Computed values

crystal	system	functional	remark	E<sub>ZPE</sub> [eV]
gaseous Ni(Me-amd)2⁻	doublet, anion of: bis(N,N'-dimethylacetamidinato)nickel	ωB97X-D3(BJ)	-	7.050
gaseous SbH2(NHtBu)⁺	doublet, cation of: (tert-butylamido)dihydridoantimony	ωB97X-D3(BJ)	the ion is at best metastable	4.138
gaseous La(SiMe3)Cl2⁻	doublet, rearranged, anion of: dichloro(trimethylsilyl)lanthanum	ωB97X-D3(BJ)	-	3.050